- BaSrScSbO6 (F-43m, No. 216): LDA average ε_∞ 4.374, mean long-wavelength refractive index 2.091, birefringence (n_e − n_o) 0.000
- In2H2O2SeS (Pm, No. 6): r²SCAN+D3(BJ)-ATM average ε_∞ 4.676, mean long-wavelength refractive index 2.162
- MgAg2Te2 (P-3m1, No. 164): LDA (remark: doubtful) average ε_∞ 13.86, mean long-wavelength refractive index 3.723
- LuInO2F2 (Pc, No. 7): r²SCAN average ε_∞ 3.317, mean long-wavelength refractive index 1.821
- MgCd3SeSTe2 (Pm, No. 6): HLE16 average ε_∞ 5.029, mean long-wavelength refractive index 2.243
- BeCd2S2Se (Imm2, No. 44): GGA-PBEsol (remark: doubtful) average ε_∞ 6.464, mean long-wavelength refractive index 2.542
- YCO3F (P-62m, No. 189): r²SCAN average ε_∞ 3.069, mean long-wavelength refractive index 1.752, birefringence (n_e − n_o) 0.111
- RbSrCaO6I (R3, No. 146): PBEsol+D3(BJ) average ε_∞ 3.222, mean long-wavelength refractive index 1.795, birefringence (n_e − n_o) 0.029
- RbC2N2Br (C2/m, No. 12): EV93 average ε_∞ 2.213, mean long-wavelength refractive index 1.488
- K3VO8 (I-42m, No. 121): AM05 (remark: doubtful) average ε_∞ 2.942, mean long-wavelength refractive index 1.715
- MgCd5Te6 (C222, No. 21): GGA-PBEsol (remark: doubtful) average ε_∞ 8.181, mean long-wavelength refractive index 2.860
- Ca2SeF2 (I4/mmm, No. 139): r²SCAN average ε_∞ 3.952, mean long-wavelength refractive index 1.988, birefringence (n_e − n_o) -0.224